DFT results

Q: What does HSE give for Co2ClI5 (Amm2)?
A: The computed band-gap energy is 1.28 eV.

When AgAlTe2 (chalcopyrite, I-42d) is measured, the band gap is 2.27 eV (300 K).
Task: estimate the r²SCAN result for AgAlTe2 (Cm).
Answer: computed band-gap energy 0.00 eV

Task: estimate the r²SCAN+D3(BJ) result for HfZr₂S₃Se₃ (Cm) ((001) in-plane biaxial strain of +1.6%).
Answer: computed band-gap energy 1.04 eV

Q: What does HSE06+D3(BJ) give for C₈H₆N₂S₆ (P2₁/c) (P = 1 GPa)?
A: The computed band-gap energy is 0.98 eV.

Q: What does HSE give for Co₂SiGe (P2₁)?
A: The computed band-gap energy is 0.00 eV.

Task: estimate the HISS result for CoPtAuAgSn₄ (Cm).
Answer: computed band-gap energy 0.00 eV

Experimentally, S (orthorhombic, Fddd) has a band gap of 2.6 eV.
Q: What does BEEF-vdW give for S (R3̄m)?
A: The computed band-gap energy is 0.00 eV.

Q: What does HSE06+D3(BJ) give for C₂H₁₈CdN₂O₁₂S₂ (P1̄) (P = 0.5 GPa)?
A: The computed band-gap energy is 6.52 eV.

Measurements on LiTaO3 (R3c) find a band gap of 4.7 eV.
Task: estimate the mBEEF result for paraelectric LiTaO₃.
Answer: computed band-gap energy 3.64 eV

Task: estimate the DD-r²SCANH result for C5N4 (R3c).
Answer: computed band-gap energy 10.09 eV

Q: What does HSE give for Hf₃NiO (Cmcm)?
A: The computed band-gap energy is 0.00 eV.

Task: estimate the LDA result for ZnAl₂B₆ (P6₃/mmc).
Answer: computed band-gap energy 0.00 eV

Task: estimate the HISS result for C₄H₅NO₄S (P1̄) ((100) in-plane biaxial strain of +1%).
Answer: computed band-gap energy 5.39 eV

Q: What does LDA give for Zr₃ReAl₃Si₂ (P6̄2m) (+3% axial strain in the [0001] direction)?
A: The computed band-gap energy is 0.00 eV.

Q: What does HSE give for CaSe₂ (Pna2₁)?
A: The computed band-gap energy is 2.30 eV.

Q: What does BEEF-vdW give for NiAs-type IrSn (P63/mmc) (-1.5% biaxial strain in the (11-20) plane)?
A: The computed band-gap energy is 0.00 eV.

Task: estimate the GGA-PBEsol result for Fe₃Pd₂Ni (Imma).
Answer: computed band-gap energy 0.00 eV

Q: What does LDA give for BaSrInSbO₆ (F4̄3m)?
A: The computed band-gap energy is 1.04 eV.

Q: What does PBEsol+DMFT give for V2CO (P63/mmc) (+2.4% shear strain between [0001] and [1-100])?
A: The computed band-gap energy is 0.00 eV.

Task: estimate the LC-ωPBE result for ZnMn₂SnO₆ (R3) (spin-paired calculation) (remark: doubtful).
Answer: computed band-gap energy 7.17 eV

Q: What does r²SCAN+SOC give for Hf4GaO8 (F-43m) (-1.5% biaxial strain in the (001) plane)?
A: The computed band-gap energy is 0.00 eV.

Task: estimate the TM result for In₄NP₃ (P3m1).
Answer: computed band-gap energy 0.00 eV

Task: estimate the HSE result for La4AlGa3O12 (P-1).
Answer: computed band-gap energy 5.78 eV

Task: estimate the SCAN+rVV10 result for Hf₂AlSi₂ (Immm).
Answer: computed band-gap energy 0.00 eV

Q: What does GGA-PBEsol give for Ca3In2O6 (I4/mmm)?
A: The computed band-gap energy is 1.04 eV.

Q: What does GGA-PBEsol give for ZnGa₂O₄ spinel ((001) in-plane biaxial strain of +0.5%)?
A: The computed band-gap energy is 2.44 eV.

Task: estimate the BLYP result for PtNi₄ (I4/m) ((001) in-plane biaxial strain of +0.8%).
Answer: computed band-gap energy 0.00 eV

Q: What does optPBE-vdW give for Ba₃FeSn₂O₉ (P3̄m1) (-0.8% axial strain in the [112̄0] direction)?
A: The computed band-gap energy is 0.00 eV.

Task: estimate the EV93 result for Cs₂KInH₄ (Cm).
Answer: computed band-gap energy 1.57 eV

Task: estimate the LDA (VWN) result for HgSnSeTe (P63mc) (at 1.5 GPa).
Answer: computed band-gap energy 0.00 eV

Q: What does HSE12s give for Ti₃IrN (Pm3̄m)?
A: The computed band-gap energy is 0.00 eV.

Q: What does GW (G0W0 from r²SCAN) give for Cd₈Te₃Se₅ (Cm) (remark: doubtful)?
A: The computed band-gap energy is 1.19 eV.